orthorhombic (Pca2_1) Hf0.5Zr0.5O2(001) ferroelectric capacitor with O-terminated RuO2(100) electrodes at zero bias, 8 cation planes thick, ordered alloy, rutile RuO2 strained to fit the film, abrupt single-domain model, polarization counted from cubic fluorite, with 1/2 O removed and 1/2 F added for each outermost cation at its top interface, polarized toward the top interface, at the interface that the polarization points toward by r2SCAN+rVV10 (remark: not checked against measurements; an electrode reconstructed; the film reconstructed here) → maximum protrusion of film oxygen beyond the film's outermost cations 0.81 Å